Calculated properties

Co (Fm-3m) by r2SCAN -> net moment 1.8 μB/atom; vs experiment: saturation moment per atom 1.7 μB (fcc, approximate value)
intermetallic CoAg₃ (P-6m2), +1% biaxial strain in the (0001) plane by RPBE -> net moment 0.5 μB/atom
intermetallic Fe₇Co (Im-3m) by PBE -> net moment 2.2 μB/atom
lead titanium ruthenium oxide Pb₂TiRuO₆ (P4/mmm) by PBE (remark: doubtful) -> net moment 0.0 μB/atom
sodium chromium nickel oxide Na₂CrNiO₄ (Imma) by r2SCAN -> net moment 0.5 μB/atom
chromium niobium sulfide CrNbS₄ (Cmmm), +1% uniaxial strain along [001] by PBEsol -> net moment 0.4 μB/atom
O₈OsSb₂Ta (I-4) by PBE -> net moment 0.1 μB/atom
CuO₆Pb₂Te (I4/m), +2% biaxial strain in the (001) plane by PBE+U -> net moment 0.1 μB/atom
strontium zirconium ruthenium oxide Sr₂ZrRuO₆ (C2/m), -1.6% uniaxial strain along [001] by PBE -> net moment 0.2 μB/atom
intermetallic CoNiZnSn (P4mm), +2.4% biaxial strain in the (001) plane by PBE -> net moment 0.2 μB/atom
silver cadmium nickel selenide Ag₃CdNiSe₄ (P-43m), spins alternating (110) planes by RPBE -> net moment 0.0 μB/atom
R-phase BiFeO₃, at 2.5 GPa by LAK -> net moment 0.0 μB/atom; vs experiment: BiFeO3 (perovskite): saturation moment per atom 0.01 μB (in a saturating field, 5 K, weak ferromagnetism of canted antiferromagnet, epitaxial film, SQUID magnetometry)